First-principles data

CrGe₂ in P4/mmm; r2SCAN; ρ_calc: 6.97 g/cm3; energy above the convex hull of competing phases: 101 meV atom⁻¹; cohesive energy per atom: 3.65 eV/atom; electronic DOS g(EF): 0.21 per eV per atom
GeIrF₈ in C2/c; r2SCAN+rVV10; ρ_calc: 5.74 g/cm3; energy above the convex hull of competing phases: 9 meV atom⁻¹; cohesive energy per atom: 3.95 eV/atom
Pd3Al2S6 in Im-3m; rev-vdW-DF2; ρ_calc: 4.09 g/cm3; energy above the convex hull of competing phases: 104 meV atom⁻¹
Cu2Ga in P63/mmc, no spin; r2SCAN; ρ_calc: 8.67 g/cm3; cohesive energy per atom: 3.62 eV/atom; electronic DOS g(EF): 0.179 per eV per atom